First-principles data

We ran r²SCAN+rVV10 on a single Al adatom at an A step (with a square microfacet) of Co(0001) and found that its energy at the step's foot relative to the terrace is -0.730 eV. When a single iridium adatom at an A-type step, with its square microfacet, on Al(111) is calculated with PBEsol (remark: the adatom is metastable, as it's lower once it enters or rearranges the surface), the energy at the step's foot relative to the terrace is -1.603 eV. We ran RPBE on a single Mo adatom at a B step (with a triangular microfacet) of Os(0001) and found that its energy at the step's foot relative to the terrace is -0.549 eV. We ran PBEsol on a single palladium adatom at an A-type step, with its square microfacet, on Rh(111) and found that its energy at the step's foot relative to the terrace is -0.962 eV.